DFT results

crystal; space group; case; functional; remark; result
Ti2Se3; R-3c; (10-11) surface, 7.8 Å film; optPBE-vdW; doubtful: it includes the strain energy of another functional's geometry; surface formation energy 1.0 J/m²
GaAl2P3; P31m; (10-10) surface, 17.3 Å film; PBEsol; -; calculated energy band gap 1.6 eV
BiSn₂Zn₂AsSb₂; P1, No. 1; -; PBEsol; -; formation energy 0.0 eV/atom
Na₂BSO₄F₃; P1̄, No. 2; Pb_Na (next to 3 F and 3 O), 1 in every 8 substituted; HSE06; -; "calculated widest DOS gap near the Fermi level EF 4.124 eV; calculated occupied-unoccupied gap 1.886 eV; total spin magnetic moment of the cell 1 μB; largest local magnetic moment (spin contribution) 0.264 μB"
MoTaS₂Se₂; -; free-standing 2D crystal; r²SCAN; -; "a-axis length 11.59 Å; lattice parameter b 20.05 Å; vertical distance between the top and bottom atoms 3.204 Å"
Ta₃Ba₂NaO₉; P3̄m1, No. 164; neutral Taᵢ, vs. pure elements, 30 atoms/cell; HSE06; doubtful: it includes the strain energy of another functional's geometry; formation energy 7.0 eV
ULi₂N₂; P3̄m1, No. 164; -; PBEsol+D4; -; "N(E) within ~0.4 eV of EF 0.840 states/eV per atom; spin polarization near EF 50.21 %; largest local magnetic moment (spin contribution) 1.244 μB"
W₃TaS₂Se₆; P6̄m2, No. 187; -; r²SCAN; doubtful: it includes the strain energy of another functional's geometry; formation energy -0.7 eV/atom
Cu₃SrGe₂; C2/m, No. 12; (100) face, film thickness 21.3 Å; r²SCAN; -; calculated energy band gap 0.0 eV
ordered Zr₀.₅Ti₀.₅NbMn₄; P3m1, No. 156; -; MS1; doubtful: it includes the strain energy of another functional's geometry; formation energy 0.0 eV/atom
Hf3Ti9Ga4N2; Fmmm; -; PET-OMAD-S (machine-learned potential); -; volume 15 Å3/atom
Ru₆CaP₄; P6̄m2, No. 187; neutral v_Ru (11-fold site), vs. pure elements, 33 atoms/cell; BEEF-vdW; doubtful: it includes the strain energy of another functional's geometry; formation energy 1.6 eV
Pt₂B; P6₃/mmc, No. 194; Cl_B, 1 in every 8 substituted; MS-PBEl; doubtful: it includes the strain energy of another functional's geometry; substitutional energy 4.7 eV
MnLiO₄; Cmcm, No. 63; neutral v_Mn, 48 atoms per supercell; r²SCAN; doubtful; calculated widest DOS gap near the Fermi level EF 1.630 eV
ordered W₀.₅Mo₀.₅S₀.₅Se₁.₅; P2/m, No. 10; free-standing 2D crystal, 2L; r²SCAN+D3(BJ); -; calculated lowest direct bandgap 1.510 eV
15R-SiC; R3m; Au substituting for Si (site 2 of 5), 1 in 20; r²SCAN; -; "total spin magnetic moment of the cell 1 μB; largest local magnetic moment (spin contribution) 0.178 μB"